{"compound": "Ti2CuAlPt", "space_group": "Amm2", "method": "PET-OMat-S (machine-learned potential)", "remark": "doubtful: the cell and its end members may not have kept one structure", "ΔH_mix relative to Ti2CuAl2 (I4mm) and Ti2CuPt2 (I4mm) [meV per atom]": -48.04}